Calculated properties

Within HSE06, RbGeIO$_{6}$ (P312, no. 149) is found to have a calculated band gap of 4.7 eV.

Within PBEsol, Rh$_{2}$NaGeAs (Pnma, no. 62) is found to have a calculated band gap of 0.0 eV.

Ti$_{2}$Pd$_{4}$CaO$_{13}$ (P$\bar{1}$, no. 2) was studied in r2SCAN, where its calculated band gap equals 0.6 eV.

Within DD-r²SCANH, wurtzite LiCl is found to have a calculated band gap of 9.6 eV. When LiCl (phase not stated) is measured, the band gap is 9.4 eV (minimum gap).

LiCuMoO4 (I-4) was studied in HSE06, where its calculated band gap equals 2.3 eV.

Within PBE, Li$_{2}$KP (Pmmn, no. 59) is found to have a calculated band gap of 1.0 eV.

Be$_{2}$YLiF$_{8}$ (I$\bar{4}$m2, no. 119) was studied in DD-r²SCANH with spin-orbit coupling, where its calculated band gap equals 14.5 eV.

AgSe (P63/mmc) was studied in HSE06, where its calculated band gap equals 0.0 eV.

GaKCs$_{2}$As$_{2}$ (Ibam, no. 72) was studied in DD-r²SCANH with spin-orbit coupling, where its calculated band gap equals 1.8 eV.

LiMnO2 (P21/c) was studied in r²SCAN+U, where its calculated band gap equals 1.6 eV.

Within HSE06, AcBr$_{3}$ (R$\bar{3}$, no. 148) is found to have a calculated band gap of 5.6 eV.

Within HSE06, CsH (Cmcm, no. 63) is found to have a calculated band gap of 3.5 eV. When CsH (Fm-3m) is measured, the band gap is 4.4 eV (at zero pressure).